Q: What does RPBE + defect scattering theory give for one extra Mo atom in Al8Mo3 (C2/m) (having taken the site of one Al, which it pushed off, cell with β = 101°) (remark: not checked against measurements; only the initial slope, as a whole at.% may add far less; may not be converged with the cell's size; less reliable, as a host atom has left its site)?
A: The residual resistivity in the dilute limit (averaged over directions) is 11400 μΩ cm per at.%.